Relaxed structures from a DFT study of Sc on Al's site near the interface of amorphous Al2O3 on amorphous InGaZnO4

They can include metastable forms and reference structures, such as a clean host or a free molecule. Learned potentials proposed many of the starting structures, and made any amorphous part.

A periodic cell (Al51Ga20In20O158ScZn20), relaxed in r2SCAN:
270
Lattice="11 0 0 0 11 0 0 0 25.6374" pbc="T T T"
O 7.681 9.615 0.182
O 0.314 9.927 0.239
Ga 8.294 3.755 0.303
In 2.533 3.902 0.48
Zn 6.945 0.307 0.66
Zn 3.569 0.52 0.666
O 5.681 7.087 0.872
O 8.936 5.329 1.108
In 3.532 7.44 1.12
In 9.446 9.119 1.065
O 5.841 3.231 1.208
Ga 5.636 5.217 1.18
In 10.928 6.141 1.169
O 1.379 7.718 1.162
O 3.772 5.317 1.363
O 3.077 2.18 1.636
O 9.052 2.659 1.612
Zn 10.952 2.893 1.643
O 3.362 9.79 1.573
O 0.393 0.978 1.741
Zn 1.49 9.641 1.853
O 0.884 4.469 2.194
O 5.826 0.283 2.33
O 9.646 7.54 2.533
O 8.829 10.576 2.531
Ga 5.795 2.102 2.601
O 6.377 5.478 2.955
Zn 8.438 5.796 2.981
Ga 10.396 0.3 3.121
O 4.244 7.671 3.129
Ga 2.83 2.007 3.432
Zn 8.84 2.858 3.52
O 0.424 9.718 3.508
In 4.275 9.853 3.476
O 1.045 6.702 3.738
O 7.156 2.063 3.849
O 4.581 2.654 3.911
Ga 1.319 4.855 3.981
Ga 10.733 7.976 3.977
O 2.898 0.331 4.124
Zn 4.961 4.661 4.065
In 7.387 10.894 4.14
O 9.339 4.528 4.277
Zn 2.849 7.107 4.342
In 6.015 7.287 4.288
O 1.622 2.988 4.363
O 6.04 9.351 4.414
O 10.109 1.46 4.516
O 3.179 5.171 4.608
O 7.918 6.872 5.011
Zn 1.615 10.183 5.056
O 2.966 8.832 5.169
Ga 5.685 2.376 5.533
O 8.755 10.055 5.524
O 6.153 4.178 5.592
Zn 0.099 2.939 5.665
O 10.644 8.115 5.779
O 6.538 0.833 5.939
O 0.819 4.882 5.909
In 8.264 4.968 5.984
O 5.051 6.802 6.134
In 2.759 4.025 6.407
In 9.765 0.532 6.526
O 4.105 2.302 6.606
In 8.653 8.221 6.605
Zn 0.272 6.519 6.738
O 0.825 10.734 6.744
O 9.693 2.62 7.043
In 3.887 8.276 6.965
Zn 2.71 0.904 7.132
O 1.463 2.502 7.187
O 4.129 10.378 7.345
Zn 5.634 5.366 7.384
O 9.392 6.288 7.399
O 1.732 7.656 7.617
In 6.335 10.802 7.692
O 7.422 4.428 7.824
O 7.011 8.789 7.803
Ga 0.797 9.267 7.896
O 3.974 4.493 8.047
O 8.409 0.402 8.172
In 8.066 2.548 8.531
O 6.053 1.869 8.641
Ga 4.384 2.696 8.562
O 10.097 9.029 8.617
In 0.226 3.04 8.808
Zn 8.534 5.51 9.043
O 3.306 1.154 9.135
O 4.18 8.303 9.076
O 5.91 6.097 9.267
Ga 3.853 10.197 9.254
O 1.929 9.742 9.354
O 10.921 1.1 9.527
Zn 2.231 7.576 9.582
O 9.431 3.804 9.661
In 6.298 8.127 9.665
O 5.68 10.379 9.835
O 1.684 3.884 10.008
In 9.329 10.932 10.028
Zn 1.617 0.501 10.109
Ga 9.974 7.896 10.134
O 8.303 7.064 10.233
Ga 4.674 5.267 10.327
O 4.531 3.4 10.388
O 0.467 6.906 10.378
Zn 6.083 1.273 10.552
O 8.036 1.52 10.596
O 3.183 6.386 10.765
Ga 2.871 2.99 11.191
O 9.746 9.359 11.305
In 1.199 5.313 11.596
O 2.167 1.383 11.688
In 9.183 2.851 11.727
O 3.398 9.357 11.793
O 5.427 5.914 12.005
Zn 7.52 6.278 11.97
Ga 4.225 7.495 11.956
O 5.905 8.464 11.958
O 5.203 1.215 12.235
O 10.957 3.665 12.261
O 8.118 4.539 12.393
Zn 5.024 10.314 12.361
O 2.831 4.215 12.538
O 10.107 1.045 12.733
Ga 0.925 1.261 13.02
Ga 9.805 8.94 13.109
O 8.316 7.742 13.222
Ga 2.301 9.122 13.292
Zn 4.353 4.881 13.417
O 0.558 8.28 13.398
O 3.262 7.364 13.491
O 0.594 5.613 13.637
Ga 5.934 2.031 13.669
O 7.789 2.181 13.746
Ga 6.704 8.436 13.76
O 1.538 10.749 13.882
O 5.875 3.834 14.013
Al 0.069 3.994 14.049
Al 7.753 4.058 14.05
O 6.27 10.192 14.046
O 0.977 2.497 14.331
Al 0.665 6.993 14.634
O 9.506 9.935 14.606
In 9.319 1.067 14.767
O 9.443 3.8 14.832
O 7.478 5.583 15.028
O 3.145 9.251 15.079
O 5.75 7.613 15.212
O 4.138 5.708 15.323
Al 3.662 7.523 15.305
O 5.328 1.45 15.359
O 10.23 7.248 15.609
Al 1.969 10.45 15.615
Al 6.198 10.933 15.65
O 1.993 6.792 15.733
O 3.086 3.412 15.805
Al 5.837 5.703 15.812
Al 8.665 6.499 16.025
Al 1.425 2.527 16.066
O 0.681 4.272 16.069
Al 2.468 5.061 16.062
Al 9.854 8.983 16.083
O 7.837 0.321 16.204
O 2.267 1.004 16.29
Al 4.614 2.773 16.383
O 8.201 8.246 16.352
O 0.505 9.671 16.351
O 10.545 1.874 16.473
Al 9.833 3.58 16.651
O 5.757 4.113 16.759
O 5.552 9.759 16.783
Al 6.528 8.224 16.922
O 8.085 2.821 17.227
O 8.944 5.157 17.18
O 3.98 7.677 17.278
O 6.654 6.398 17.362
Al 7.291 4.339 17.605
O 2.759 10.181 17.697
Al 7.91 1.163 17.755
O 2.542 5.219 17.836
Al 4.214 9.321 17.839
O 4.315 1.955 17.903
O 1.558 2.589 18.041
Al 2.658 1.069 18.121
Al 1.018 9.596 18.059
Al 2.755 6.884 18.316
O 10.336 3.524 18.479
O 10.195 9.102 18.508
O 6.497 0.551 18.629
Al 10.895 1.793 18.604
Al 1.173 4.313 18.615
O 1.396 7.961 18.551
O 9.33 0.818 18.739
O 6.752 8.514 18.706
O 0.878 0.21 18.812
O 0.14 5.759 18.871
Al 7.221 6.802 19.135
Al 9.475 5.06 19.183
Al 10.713 7.45 19.248
O 7.482 4.757 19.316
O 8.961 6.849 19.309
Al 5.133 1.539 19.446
O 4.566 9.366 19.63
Al 9.49 10.301 19.629
Al 6.394 9.99 19.779
O 3.354 0.922 19.861
O 3.492 6.742 19.923
O 1.902 4.252 20.327
O 0.453 1.922 20.417
O 5.987 2.834 20.437
O 5.978 6.412 20.356
O 8.006 10.181 20.495
Al 0.972 0.205 20.698
Al 4.861 7.786 20.735
Al 6.19 4.645 20.77
O 2.085 9.776 20.841
O 5.59 0.381 20.859
O 9.789 4.72 20.911
Al 3.764 10.52 20.92
Al 2.976 5.486 21.043
O 0.128 7.487 20.977
O 10.454 10.357 21.064
Al 1.305 3 21.447
O 6.206 8.804 21.468
O 4.414 4.639 21.693
Al 6.622 1.684 21.789
Al 0.099 5.772 21.761
Al 1.671 8.181 21.758
O 3.609 8.213 21.999
O 1.843 6.276 22.132
Al 7.606 9.64 22.129
O 8.289 2.349 22.227
O 7.218 4.836 22.278
Al 8.921 4.188 22.37
O 0.99 0.487 22.512
O 2.695 2.48 22.476
O 0.43 3.942 22.615
O 3.853 0.006 22.703
Al 4.147 3.369 22.906
Al 10.613 10.25 22.863
O 7.015 0.14 22.993
O 9.069 9.072 22.981
O 5.6 2.37 23.106
O 9.907 5.917 23.078
Al 2.452 0.884 23.288
O 0.772 8.86 23.269
Al 4.121 8.015 23.644
Al 6.638 5.713 23.704
Al 9.385 7.445 23.726
Al 5.335 10.978 23.704
O 5.22 6.683 23.777
Al 8.7 1.718 23.857
O 10.01 0.541 24.179
O 9.312 3.553 24.195
O 7.765 6.982 24.164
O 5.202 9.311 24.241
Al 0.092 3.967 24.312
O 4.063 3.522 24.665
O 2.808 7.992 24.781
O 2.155 0.566 24.952
Al 5.726 2.71 25.025
Al 1.051 8.393 25.024
O 6.653 4.538 25.069
O 5.191 0.899 25.232
O 7.508 1.978 25.168
O 0.991 5.161 25.218
O 10.305 7.672 25.232
Sc 6.525 8.156 25.167
O 0.583 2.602 25.343
Al 0.451 0.76 25.504

A periodic cell (Al51Ga20In20O158ScZn20), relaxed in r2SCAN:
270
Lattice="11 0 0 0 11 0 0 0 25.6374" pbc="T T T"
Ga 8.225 3.84 0.06
O 0.368 10.024 0.222
In 2.443 3.859 0.332
Sc 7.419 7.092 0.302
O 5.479 6.929 0.399
Zn 5.98 10.136 0.55
Zn 3.439 0.583 0.651
O 7.531 9.01 0.66
O 8.729 5.616 1.013
O 5.767 3.174 1.113
Ga 5.446 5.098 1.058
In 3.502 7.408 1.065
O 1.387 7.796 1.141
In 9.502 9.312 1.101
In 10.907 6.258 1.24
O 3.628 5.255 1.372
O 8.953 2.97 1.509
Zn 10.852 3.03 1.505
O 3.396 9.822 1.518
O 2.984 2.23 1.596
O 0.275 1.125 1.653
Zn 1.525 9.695 1.83
O 5.728 0.107 2.302
O 0.674 4.561 2.274
Ga 5.851 1.948 2.433
O 9.675 7.603 2.572
O 8.9 10.654 2.57
O 6.328 5.567 2.781
Zn 8.434 5.812 3.034
O 4.309 7.706 3.026
Ga 10.461 0.402 3.118
Ga 2.856 2.062 3.4
Zn 8.79 2.883 3.424
O 0.468 9.799 3.488
In 4.267 9.875 3.479
O 7.189 1.937 3.679
O 1.105 6.79 3.72
O 4.654 2.606 3.78
Zn 4.996 4.625 3.935
Ga 1.33 4.919 3.96
Ga 10.782 8.049 3.984
O 2.874 0.366 4.06
In 7.4 10.833 4.1
O 9.293 4.517 4.257
Zn 2.925 7.126 4.279
In 5.996 7.284 4.296
O 1.692 3.05 4.374
O 10.14 1.547 4.506
O 3.229 5.196 4.536
O 6.019 9.343 4.488
O 7.903 6.848 4.974
O 2.994 8.855 5.117
Zn 1.648 10.23 5.058
Ga 5.665 2.362 5.452
O 6.186 4.151 5.468
O 8.773 10.06 5.508
Zn 0.093 3.006 5.637
O 10.651 8.147 5.785
O 6.583 0.868 5.891
O 0.831 4.935 5.865
In 8.248 4.94 5.979
O 5.037 6.812 6.135
In 2.773 4.025 6.327
In 9.754 0.584 6.474
O 4.103 2.292 6.542
In 8.647 8.224 6.581
Zn 0.276 6.547 6.733
O 0.824 10.767 6.731
In 3.876 8.306 6.943
O 9.668 2.671 7.015
Zn 2.674 0.951 7.135
O 1.441 2.55 7.168
O 4.118 10.413 7.308
Zn 5.614 5.407 7.403
O 9.382 6.291 7.371
O 1.735 7.698 7.605
In 6.336 10.82 7.638
O 7.369 4.451 7.806
O 7.016 8.802 7.793
Ga 0.795 9.304 7.893
O 3.971 4.488 7.972
O 8.412 0.424 8.123
In 8.051 2.561 8.506
Ga 4.39 2.722 8.528
O 6.048 1.873 8.619
O 10.101 9.05 8.625
In 0.223 3.061 8.815
Zn 8.513 5.523 9.025
O 4.171 8.341 9.05
O 3.293 1.193 9.127
Ga 3.852 10.241 9.212
O 5.894 6.123 9.288
O 1.932 9.783 9.349
O 10.927 1.119 9.539
O 9.398 3.808 9.634
Zn 2.255 7.616 9.579
In 6.285 8.159 9.668
O 5.676 10.4 9.791
O 1.71 3.894 9.988
In 9.338 10.906 9.954
Ga 9.983 7.899 10.14
Zn 1.611 0.514 10.164
O 8.312 7.069 10.226
O 4.545 3.422 10.355
Ga 4.703 5.284 10.395
O 0.491 6.925 10.364
Zn 6.086 1.262 10.542
O 8.045 1.481 10.577
O 3.205 6.424 10.771
Ga 2.89 2.989 11.172
O 9.767 9.375 11.299
In 1.254 5.341 11.576
O 2.17 1.404 11.734
In 9.164 2.817 11.715
O 3.378 9.372 11.848
O 5.895 8.494 11.945
O 5.446 5.934 12.043
Zn 7.535 6.269 11.977
Ga 4.225 7.523 11.989
O 10.947 3.691 12.146
O 5.221 1.232 12.237
O 8.139 4.526 12.403
Zn 4.998 10.337 12.403
O 2.875 4.238 12.497
O 10.148 1.126 12.825
Ga 0.975 1.289 13.125
Ga 9.807 8.926 13.097
O 8.305 7.745 13.198
O 0.56 8.258 13.407
Ga 2.29 9.129 13.35
Zn 4.341 4.909 13.472
O 3.275 7.342 13.521
O 0.623 5.575 13.646
Ga 5.929 2.046 13.693
O 7.791 2.189 13.783
Ga 6.696 8.431 13.766
Al 0.001 3.977 13.893
O 5.877 3.848 14.012
O 6.256 10.191 14.047
O 1.524 10.756 13.966
Al 7.761 4.06 14.066
O 1.025 2.631 14.364
Al 0.673 6.959 14.64
O 9.499 9.921 14.586
In 9.304 1.057 14.818
O 9.489 3.844 14.839
O 7.474 5.572 15.043
O 3.127 9.23 15.107
O 5.758 7.606 15.22
Al 3.664 7.511 15.347
O 5.316 1.448 15.376
O 4.151 5.7 15.378
O 10.218 7.209 15.582
O 1.992 6.767 15.741
Al 1.965 10.419 15.721
Al 6.185 10.924 15.656
O 3.08 3.423 15.893
Al 5.848 5.676 15.857
Al 9.844 8.947 16.04
Al 1.412 2.543 16.135
Al 8.664 6.465 16.053
O 7.826 0.275 16.22
Al 2.5 5.082 16.172
O 2.243 1.009 16.32
O 0.713 4.28 16.437
O 8.208 8.221 16.362
O 0.466 9.625 16.407
O 10.55 1.878 16.454
Al 4.594 2.735 16.451
Al 9.854 3.578 16.694
O 5.761 4.074 16.796
O 5.542 9.749 16.774
Al 6.524 8.22 16.933
O 8.09 2.755 17.188
O 8.929 5.12 17.191
O 4.003 7.679 17.313
O 6.655 6.383 17.386
Al 7.318 4.261 17.617
O 2.711 10.131 17.657
Al 7.889 1.114 17.78
O 4.278 1.874 17.945
O 2.617 5.265 17.937
Al 4.216 9.34 17.861
O 1.533 2.537 18.122
Al 0.992 9.527 18.129
Al 2.609 1.017 18.179
Al 1.143 4.32 18.511
Al 2.869 6.908 18.463
O 10.255 3.467 18.564
O 1.424 7.893 18.621
O 10.213 9.041 18.615
O 6.488 0.504 18.67
Al 10.874 1.771 18.683
O 6.79 8.509 18.704
O 0.867 0.182 18.838
O 9.318 0.763 18.751
O 0.093 5.7 18.964
Al 7.216 6.819 19.139
O 7.511 4.615 19.333
Al 9.441 4.997 19.307
Al 10.707 7.396 19.315
O 8.938 6.789 19.371
Al 5.074 1.396 19.481
O 4.575 9.441 19.588
Al 9.454 10.255 19.668
Al 6.356 9.9 19.832
O 3.33 0.797 19.927
O 3.61 6.739 20.072
O 1.882 4.236 20.283
O 5.954 2.747 20.392
O 6.069 6.317 20.383
O 0.409 1.893 20.48
O 7.982 10.127 20.547
Al 0.947 0.178 20.718
Al 6.175 4.542 20.695
O 1.965 9.692 20.803
O 5.635 0.303 20.95
Al 2.98 5.407 21.021
O 0.103 7.449 21.042
Al 3.685 10.268 20.979
O 9.699 4.744 21.097
O 10.409 10.373 21.095
Al 4.978 7.481 21.223
Al 1.309 3.011 21.422
O 6.236 8.742 21.507
O 4.41 4.5 21.601
Al 6.587 1.639 21.688
Al 0.169 5.756 21.812
Al 1.675 8.153 21.793
O 1.946 6.315 22.106
O 3.64 8.486 22.05
O 8.25 2.192 22.19
Al 7.617 9.558 22.183
Al 8.743 3.934 22.341
O 7.107 4.667 22.264
O 2.685 2.429 22.418
O 0.97 0.427 22.542
O 0.593 4.044 22.605
O 3.803 10.963 22.728
Al 4.152 3.267 22.831
Al 10.613 10.23 22.869
O 5.148 6.742 23.024
O 9.106 9.084 23.008
O 7.128 0.077 23.12
O 5.524 2.14 23.064
Al 2.432 0.881 23.261
O 10.373 6.082 23.345
O 0.753 8.837 23.301
Al 6.548 5.8 23.513
Al 5.319 0.028 23.646
Al 9.482 7.495 23.724
Al 4.267 8.163 23.715
Al 8.391 1.302 23.776
O 7.802 6.951 23.977
O 9.255 3.888 24.083
O 9.926 0.501 24.194
Al 10.994 4.37 24.206
O 5.333 9.402 24.38
O 4.096 3.509 24.588
O 2.861 8.024 24.755
O 2.091 0.749 24.936
O 7.459 2.184 24.964
Al 5.681 2.571 25.001
O 6.592 4.781 25.043
Al 1.075 8.434 25.029
O 0.476 2.796 25.234
O 5.13 0.841 25.254
O 1.009 5.303 25.318
O 10.199 7.797 25.339
Al 0.372 0.908 25.431

A periodic cell (Al51Ga20In20O158ScZn20, charge -1, net moment 1 μB), relaxed in r2SCAN:
270
Lattice="11 0 0 0 11 0 0 0 25.6374" pbc="T T T"
O 7.685 9.621 0.158
O 0.32 9.93 0.218
Ga 8.29 3.764 0.3
In 2.526 3.904 0.478
Zn 6.971 0.316 0.674
Zn 3.579 0.525 0.675
O 5.677 7.084 0.858
O 8.93 5.34 1.096
In 3.526 7.444 1.12
In 9.448 9.125 1.056
O 5.834 3.232 1.195
Ga 5.628 5.215 1.181
In 10.926 6.145 1.178
O 1.374 7.723 1.151
O 3.766 5.322 1.347
O 3.074 2.185 1.632
O 9.051 2.665 1.598
Zn 10.95 2.893 1.643
O 3.36 9.788 1.562
O 0.387 0.977 1.726
Zn 1.485 9.648 1.849
O 0.89 4.468 2.179
O 5.817 0.292 2.312
O 9.641 7.549 2.522
O 8.814 10.598 2.493
Ga 5.787 2.11 2.597
O 6.369 5.471 2.944
Zn 8.431 5.807 2.981
Ga 10.385 0.302 3.108
O 4.232 7.668 3.123
Ga 2.821 2.015 3.431
Zn 8.839 2.864 3.514
O 0.412 9.723 3.496
In 4.261 9.851 3.477
O 1.034 6.704 3.713
O 7.154 2.071 3.834
O 4.572 2.66 3.905
Ga 1.308 4.858 3.978
Ga 10.724 7.978 3.974
O 2.881 0.332 4.108
Zn 4.955 4.668 4.072
In 7.375 10.9 4.125
O 9.352 4.536 4.258
Zn 2.836 7.11 4.343
In 6.008 7.286 4.287
O 1.603 2.991 4.351
O 6.036 9.349 4.39
O 10.101 1.471 4.494
O 3.169 5.176 4.604
O 7.92 6.865 4.99
Zn 1.601 10.189 5.056
O 2.956 8.837 5.163
Ga 5.67 2.382 5.532
O 8.753 10.055 5.488
O 6.151 4.18 5.587
Zn 0.094 2.952 5.664
O 10.644 8.123 5.777
O 6.501 0.823 5.914
O 0.814 4.898 5.904
In 8.276 4.96 5.978
O 5.044 6.806 6.133
In 2.752 4.055 6.425
In 9.756 0.541 6.496
O 4.09 2.321 6.606
In 8.639 8.224 6.583
O 0.821 10.749 6.748
Zn 0.266 6.529 6.75
O 9.679 2.638 7.025
In 3.876 8.282 6.967
Zn 2.693 0.918 7.131
O 1.454 2.522 7.188
O 4.115 10.389 7.35
Zn 5.64 5.377 7.382
O 9.386 6.3 7.396
O 1.726 7.665 7.627
In 6.317 10.813 7.684
O 7.414 4.437 7.82
O 7.003 8.803 7.794
Ga 0.792 9.279 7.901
O 8.396 0.414 8.14
O 3.98 4.509 8.066
In 8.061 2.554 8.518
O 6.045 1.869 8.63
Ga 4.378 2.703 8.56
O 10.094 9.043 8.638
In 0.218 3.055 8.808
Zn 8.525 5.521 9.036
O 3.287 1.175 9.141
O 4.174 8.314 9.083
O 5.918 6.109 9.271
Ga 3.839 10.211 9.256
O 1.92 9.758 9.365
O 10.89 1.138 9.587
Zn 2.235 7.591 9.59
O 9.418 3.814 9.658
In 6.302 8.142 9.661
O 5.653 10.395 9.862
O 1.696 3.88 10.009
In 9.309 10.902 9.984
Zn 1.592 0.517 10.114
Ga 9.98 7.896 10.149
O 8.309 7.063 10.247
Ga 4.677 5.267 10.313
O 4.547 3.397 10.393
O 0.482 6.915 10.399
Zn 6.078 1.292 10.55
O 8.031 1.507 10.591
O 3.189 6.385 10.769
Ga 2.882 2.978 11.185
O 9.765 9.363 11.321
In 1.23 5.317 11.592
O 2.171 1.378 11.704
In 9.189 2.842 11.695
O 3.396 9.347 11.807
O 5.432 5.909 12.006
Zn 7.521 6.26 11.96
Ga 4.228 7.492 11.961
O 5.904 8.464 11.975
O 5.205 1.218 12.246
O 10.951 3.687 12.232
Zn 5.042 10.313 12.322
O 8.123 4.521 12.403
O 2.842 4.201 12.537
O 10.117 1.082 12.778
Ga 0.939 1.268 13.043
Ga 9.807 8.921 13.111
O 8.319 7.723 13.238
Ga 2.304 9.119 13.302
Zn 4.362 4.876 13.408
O 0.566 8.269 13.419
O 3.267 7.354 13.502
Ga 5.934 2.027 13.681
O 0.639 5.592 13.666
O 7.786 2.178 13.791
Ga 6.707 8.431 13.759
O 1.536 10.748 13.9
O 5.875 3.832 14.029
Al 0.053 3.985 13.999
Al 7.76 4.047 14.058
O 6.284 10.19 14.053
O 0.995 2.533 14.339
Al 0.681 6.982 14.648
O 9.508 9.921 14.608
In 9.319 1.053 14.779
O 9.464 3.823 14.839
O 7.481 5.568 15.042
O 3.143 9.243 15.092
O 5.755 7.605 15.22
O 4.141 5.7 15.333
Al 3.67 7.516 15.31
O 5.33 1.442 15.373
O 10.239 7.233 15.615
Al 1.968 10.443 15.627
Al 6.207 10.926 15.652
O 3.089 3.405 15.822
Al 5.839 5.689 15.816
O 2.001 6.789 15.758
Al 8.674 6.486 16.024
Al 1.425 2.528 16.08
Al 2.48 5.057 16.078
Al 9.856 8.97 16.078
O 7.846 0.303 16.218
O 0.694 4.267 16.18
O 2.263 1 16.297
Al 4.617 2.764 16.392
O 8.209 8.23 16.361
O 0.502 9.663 16.363
O 10.55 1.87 16.471
Al 9.854 3.583 16.655
O 5.757 4.104 16.772
O 5.558 9.754 16.786
Al 6.529 8.213 16.921
O 8.089 2.814 17.225
O 8.946 5.151 17.189
O 3.991 7.676 17.284
O 6.652 6.388 17.369
Al 7.297 4.33 17.606
O 2.758 10.174 17.701
Al 7.915 1.158 17.76
Al 4.218 9.321 17.839
O 4.314 1.943 17.91
O 2.573 5.216 17.852
Al 2.656 1.061 18.129
O 1.561 2.572 18.061
Al 1.017 9.588 18.07
Al 2.763 6.885 18.316
O 10.329 3.511 18.492
O 10.199 9.093 18.524
O 6.501 0.546 18.632
Al 10.899 1.789 18.622
Al 1.166 4.315 18.572
O 1.4 7.954 18.555
O 9.334 0.813 18.746
O 6.758 8.508 18.706
O 0.877 0.201 18.822
O 0.134 5.756 18.85
Al 7.222 6.796 19.135
Al 9.476 5.052 19.186
Al 10.714 7.441 19.25
O 7.484 4.746 19.319
O 8.96 6.841 19.322
Al 5.134 1.528 19.449
O 4.57 9.361 19.629
Al 9.494 10.297 19.636
Al 6.398 9.983 19.779
O 3.353 0.911 19.868
O 3.495 6.748 19.926
O 1.888 4.26 20.312
O 0.451 1.913 20.431
O 5.987 2.825 20.434
O 5.978 6.404 20.352
O 8.008 10.179 20.497
Al 0.976 0.198 20.707
Al 4.865 7.781 20.736
Al 6.188 4.636 20.763
O 2.084 9.766 20.837
O 5.59 0.371 20.858
O 9.797 4.71 20.912
Al 3.765 10.506 20.926
Al 2.974 5.481 21.029
O 0.135 7.472 20.975
O 10.455 10.354 21.071
Al 1.31 3.006 21.436
O 6.212 8.796 21.464
O 4.411 4.63 21.676
Al 6.621 1.676 21.791
Al 0.11 5.76 21.766
Al 1.674 8.174 21.758
O 3.616 8.224 21.996
O 1.856 6.275 22.132
Al 7.606 9.636 22.131
O 8.288 2.344 22.221
O 7.217 4.833 22.268
Al 8.915 4.186 22.366
O 1.001 0.472 22.518
O 2.699 2.476 22.46
O 0.453 3.953 22.614
O 3.857 0.003 22.703
Al 4.146 3.369 22.9
Al 10.616 10.245 22.869
O 7.008 0.133 22.988
O 9.07 9.068 22.978
O 5.602 2.377 23.098
O 9.908 5.914 23.073
Al 2.46 0.887 23.289
O 0.771 8.85 23.262
Al 4.121 8.005 23.642
Al 6.636 5.71 23.696
Al 9.385 7.441 23.723
Al 5.336 10.968 23.711
O 5.213 6.67 23.757
Al 8.708 1.726 23.856
O 7.76 6.982 24.147
O 10.011 0.543 24.169
O 9.315 3.555 24.178
O 5.203 9.3 24.237
Al 0.092 3.975 24.308
O 4.057 3.521 24.655
O 2.806 7.986 24.771
O 2.165 0.579 24.953
Al 5.724 2.708 25.018
Al 1.05 8.388 25.021
O 6.655 4.533 25.054
O 5.191 0.9 25.224
O 7.51 1.978 25.159
O 0.985 5.171 25.212
O 10.303 7.672 25.224
Sc 6.531 8.155 25.167
O 0.58 2.606 25.332
Al 0.457 0.763 25.499
